{"formula": "gaseous RhCl(CO)2", "case": "10 Pa in 100 Pa of N2", "xc": "unimolecular rate theory on r²SCAN-D4//PBE0-D3(BJ)", "remark": "the same calculation in ωB97M-V missed its lab check on main-group rates; faster routes may be missing", "upper-limit log10 k_tot (k_tot in s⁻¹), single-step unimolecular dissociation, all channels, 100 °C": -15.9, "upper-limit log10 k_tot (k_tot in s⁻¹), single-step unimolecular dissociation, all channels, 200 °C": -8.5, "upper-limit log10 k_tot (k_tot in s⁻¹), single-step unimolecular dissociation, all channels, 300 °C": -3.8, "upper-limit log10 k_tot (k_tot in s⁻¹), single-step unimolecular dissociation, all channels, 400 °C": -0.5}